Si–N bond cleavage by aqueous OH⁻ in the silicon nitride cluster model Si(OH)3-NH2, 1 further explicit water, etchant at 1 mol/L, associative path
functional: ωB97M-V/C-PCM//B3LYP-D4
remark: this method missed its lab check; with so few waters the separated reactants lie too high, so the etchant seems too reactive
Gibbs free energy of the reactant complex relative to the separated reactants at 25 °C: -26.9 kJ mol⁻¹
G(TS1) − G(separated reactants) for Si–O bond formation with H transfer at 25 °C: 12.3 kJ mol⁻¹
relative Gibbs energy of intermediate 1 (adduct, 25 °C, separated reactants = 0): -12.3 kJ mol⁻¹
ΔG‡(TS2, H transfer) measured from the separated reactants at 25 °C: 0.8 kJ mol⁻¹
ΔG of the second intermediate vs. separated reactants (adduct, 25 °C): -9.2 kJ mol⁻¹
relative free energy ΔG of the adduct INT3 at 25 °C with the separated reactants as reference: -11.8 kJ mol⁻¹

HF2⁻-induced splitting of Sc(OH)F(H2O)-OSc(OH)2(H2O) (Sc2O3 model cluster) at its Sc–O bond under aqueous conditions, 3 additional explicit waters, etchant concentration 1 mol/L, via initial coordination of the entering group to the metal
functional: ωB97M-V/SMD//B3LYP-D4
remark: this method missed its lab check; includes the metal's uptake of water; the metal may hold too few waters; forms with a further bridge, which can be much lower, were left out
Gibbs free energy of the reactant complex relative to the separated reactants at 25 °C: -53.0 kJ mol⁻¹
G(TS1) − G(separated reactants) for Sc–F formation at 25 °C: -47.1 kJ mol⁻¹
Gibbs free energy of the first intermediate (bond intact, new non-water ligand on the metal) relative to the separated reactants at 25 °C: -118.2 kJ mol⁻¹
ΔG‡(TS2) with respect to the separated reactants for Sc–F bond formation at 25 °C: -81.8 kJ mol⁻¹
ΔG of the second intermediate vs. separated reactants (bond intact, new ligand other than H2O on the metal, 25 °C): -144.2 kJ mol⁻¹
free energy of the third transition state (Sc-O bond breaking) with respect to the isolated reactants at 25 °C: -88.4 kJ mol⁻¹

the aqueous cleavage of the B-F bond of [B(OH)F2-F]⁻ by water (helped by HF), 3 further explicit waters, etchant at 1 mol/L, dissociative path
functional: DLPNO-CCSD(T)/CBS//B3LYP-D4 plus ωB97M-V/SMD solvation
remark: this method missed its lab check
Gibbs free energy of the reactant complex relative to the separated reactants at 25 °C: 23.2 kJ mol⁻¹
Gibbs energy of the first transition state relative to the separated reactants (B-F breaks and H transfer, 25 °C): 82.6 kJ/mol
free-energy change at 25 °C from the separated reactants to the intermediate with the bond broken and the site left vacant: 79.1 kJ mol⁻¹
free energy of the product complex with respect to the isolated reactants at 25 °C: 47.0 kJ mol⁻¹

aqueous Si–N bond cleavage in Si(NHSiH3)(NH2)2-NHSiH3 (Si3N4 cluster model) by H2O with the assistance of H3PO4, 3 added explicit waters, c(etchant) = 1 mol/L, along the associative path
functional: ωB97M-V/C-PCM//B3LYP-D4
remark: this method missed its lab check
Gibbs free energy of the reactant complex relative to the separated reactants at 25 °C: -7.8 kJ mol⁻¹
G(TS1) − G(separated reactants) for Si–O formation at 25 °C: 23.6 kJ mol⁻¹
relative Gibbs energy of intermediate 1 (adduct, 25 °C, separated reactants = 0): 6.4 kJ mol⁻¹
ΔG‡(TS2, H transfer) measured from the separated reactants at 25 °C: 30.2 kJ mol⁻¹
ΔG of the second intermediate vs. separated reactants (adduct, 25 °C): 27.9 kJ mol⁻¹
relative free energy ΔG of the adduct INT3 at 25 °C with the separated reactants as reference: -39.1 kJ mol⁻¹

HF2⁻-induced splitting of SiF3-GeH3 (SiGe model cluster) at its Si–Ge bond under aqueous conditions, 3 added explicit waters, c(etchant) = 1 mol/L, along the associative path
functional: LC-ωPBE-D3(BJ)/SMD//B3LYP-D4
remark: this method missed its lab check
Gibbs free energy of the reactant complex relative to the separated reactants at 25 °C: 25.3 kJ mol⁻¹
G(TS1) − G(separated reactants) for Si–F formation at 25 °C: 27.1 kJ mol⁻¹
relative Gibbs energy of intermediate 1 (adduct, 25 °C, separated reactants = 0): -7.1 kJ mol⁻¹
Gibbs free energy ΔG at 25 °C of the second transition state, in which the Si–F bond forms and hydrogen is transferred, referenced to infinitely separated reactants: 13.8 kJ mol⁻¹
ΔG of the second intermediate vs. separated reactants (adduct, 25 °C): -0.8 kJ mol⁻¹
free energy of the third transition state (Si-Ge bond breaking) with respect to the isolated reactants at 25 °C: 52.9 kJ mol⁻¹

OH⁻-induced splitting of Sn(OH)3-OSn(OH)3 (SnO2 model cluster) at its Sn–O bond under aqueous conditions, 3 extra explicit H2O, [etchant] = 1 M, hydrolysis pathway
functional: r2SCAN-D4/SMD//B3LYP-D4
remark: this method missed its lab check; includes the metal's uptake of water; the metal may hold too few waters; forms with a further bridge, which can be much lower, were left out
Gibbs free energy of the reactant complex relative to the separated reactants at 25 °C: -136.8 kJ mol⁻¹
ΔG(separated reactants → TS) at 25 °C for Sn–O rupture: -96.1 kJ mol⁻¹
free energy of the product complex with respect to the isolated reactants at 25 °C: -104.0 kJ mol⁻¹

the aqueous cleavage of the Sn-O bond of Sn(OH)3-OSn(OH)3 (a cluster model of SnO2) by HF with H3O⁺, 3 further explicit waters, etchant at 1 mol/L, its parts already together, a path on which the metal first binds the new group
functional: r2SCAN-D4/SMD//B3LYP-D4
remark: this method missed its lab check; includes the metal's uptake of water; the metal may hold too few waters; forms with a further bridge, which can be much lower, were left out
Gibbs free energy of the reactant complex relative to the separated reactants at 25 °C: -99.0 kJ mol⁻¹
G(TS1) − G(separated reactants) for Sn–F formation at 25 °C: -80.3 kJ mol⁻¹
Gibbs free energy change from the separated reactants to the bond-intact intermediate bearing a new non-water ligand on the metal center at 25 °C: -147.8 kJ mol⁻¹
G_rel(TS2) at 25 °C (Sn–O bond rupture, isolated reactants = 0): -103.2 kJ mol⁻¹
free energy of the product complex with respect to the isolated reactants at 25 °C: -115.2 kJ mol⁻¹

OH⁻-induced splitting of SiH2(OH)-Ge(GeH3)3 (SiGe model cluster) at its Si–Ge bond under aqueous conditions, 3 added explicit waters, c(etchant) = 1 mol/L, along the associative path
functional: ωB97M-V/SMD//B3LYP-D4
remark: this method missed its lab check
Gibbs free energy of the reactant complex relative to the separated reactants at 25 °C: -12.0 kJ mol⁻¹
G(TS1) − G(separated reactants) for Si–O formation at 25 °C: 41.2 kJ mol⁻¹
relative Gibbs energy of intermediate 1 (adduct, 25 °C, separated reactants = 0): 9.3 kJ mol⁻¹
G_rel(TS2) at 25 °C (Si–Ge bond rupture, isolated reactants = 0): 19.1 kJ mol⁻¹
relative free energy of the bond-cleaved second intermediate bearing a new group on its center (25 °C, sum of isolated reactants set to zero): -55.1 kJ mol⁻¹
Gibbs free energy of TS3 (H transfer) relative to the separated reactants at 25 °C: -20.1 kJ mol⁻¹